Within r2SCAN, Hf_{La} (8-fold site) in CuLa4O7 in C2/m (12.5% Hf doping) is found to have a lattice constant a of 12.91 Å, a lattice constant b of 4.093 Å, a lattice constant c of 9.376 Å, a mean distance from the doped site to its 8 nearest neighbours of 2.578 Å and a change in volume per atom of -0.534 %.

V_{S}[0] (site 2 of 2) in Mo2S2SeTe in P3m1 (24-atom simulation cell) was studied in r2SCAN+D3(BJ), where its calculated gap between filled and empty levels equals 0.035 eV.

F_{O} in La5Si3O in P63/mcm (1/4 substitution) was studied in PBEsol, where its density of states within about 0.4 eV of the Fermi level equals 0.734 states/eV per atom.

Sc_{Sb}[0] in ScK2SbTe4 in P2/m (32 atoms per supercell, pure elements as reference) was studied in rSCAN (remark: doubtful: it includes the strain energy of another functional's geometry), where its formation energy equals -3.46 eV.

Within WC, a film, in (001) orientation, of AuPd8Fe2 (~12 Å thick, indexed on the ordered crystal's axes) is found to have a work function of 4.46 eV.

A (010)-oriented surface of GaAl2PAs2 in Imm2 (t_film = 5.9 Å) was studied in PBEsol, where its electron affinity equals 4.99 eV.

Within r2SCAN, La2Rh4ZnGa3 in P-4m2 is found to have a density of states within about 0.4 eV of the Fermi level of 0.461 states/eV per atom.

The (110) surface of GaNbO4 in I41md (7.0 Å film) was studied in HSEsol, where its calculated band gap equals 4.53 eV.

Within PBEsol, Na_{Ir} in IrNb3 in Pm-3n (1/8 substitution) is found to have a density of states within about 0.4 eV of the Fermi level of 0.828 states/eV per atom.

The (001) surface of Mg6Pt5Ag in P2/m (20.5 Å film) was studied in BLYP, where its work function equals 3.54 eV.

Within vdW-DF3-opt2, a (010)-oriented surface of Co2La2Ge2N in C2/m (t_film = 3.9 Å) is found to have a work function of 3.84 eV.

The (10-10) surface of Pd7Cu4Ga in P-3m1 (11.0 Å film) was studied in HISS, where its calculated band gap equals 0.00 eV.